{"formula": "V2Se3SH2", "sg": "Pm, No. 6", "xc": "rev-vdW-DF2", "formation energy from the elements [eV/atom]": -0.61}